First-principles data

formula	symmetry	system	theory	remark	calculated VBM–CBM gap [eV]	expt.
Al2GaInO6	R3	-3.6% (0001) biaxial strain	LDA	-	3.6	-
NiPS3	C2/m	-0.5% biaxial strain in the (001) plane	HSE06	-	2.6	unstrained NiPS3 (monoclinic, C2/m): band gap = 1.6 eV (approximate)
NbWS4	P-6m2	+1.12% shear strain between [1-100] and [11-20]	PBE	-	0.0	-
GaAgSeTe	Cm	-	HSE06	-	0.0	-
W2MoSi6	C222	at 2.5 GPa	rSCAN	-	0.0	-
PbAgAs	P42/mmc	-	AM05	-	0.0	-
In3AlN4	Pm	-	LDA	-	0.3	-
GaAlSb2	Cm	Cm order with 56% unlike pairs	SCAN	-	0.7	-
wurtzite AlP	P63mc	-	HSE06	-	2.8	AlP (F-43m): band gap = 2.43 eV
Ni3Rb2S4	Fmmm	-	HSE06	-	2.3	-
PtAgW2	Pmm2	constrained to the W2CoPt lattice	SCAN	-	0.0	-
Al3As2Sb	Imm2	-	GW (G₀W₀@PBEsol)	-	1.6	-
WMo3Se2Te6	P-6m2	+2.25% shear strain between [11-20] and [1-100]	rev-vdW-DF2	-	0.4	-
WAl	Cmmm	-	LDA	-	0.0	-
cubic Ag2O	Pn-3m	+2.4% shear strain between [001] and [110]	r2SCAN0+D4	doubtful: the step to a band edge, which was taken from another method's bands, may not hold here	2.1	unstrained Ag2O (Pn-3m): band gap = 1.2 eV (approximate value)
aluminum thiophosphate	I222	-	GW (G₀W₀@PBE)	-	4.3	-
SrFe2ZrO6	Imm2	+1% biaxial strain in the (001) plane	PBEsol	-	0.0	-
In3ScO6	P-3m1	uniaxial strain ∥ [11-20]: -1.6%	LDA	-	1.0	-
CdGeS2	I4/mcm	constrained to the CdSnS2 lattice	PBE	doubtful: it relaxed to a cell whose proportions differ from the given one's by over 8%	0.0	-
ZnHgMgTe3	C222	-	PBE	-	0.8	-
GaInPAs	Pmm2	-	PBEsol	-	0.0	-
Al3TiO6	R3	-	r2SCAN	-	0.0	-
K3PBr6	Fm-3m	at 1 GPa	HSE06	-	3.3	-
Cs2MgS2O6	R-3m	-	HSE06@PBE	-	6.3	-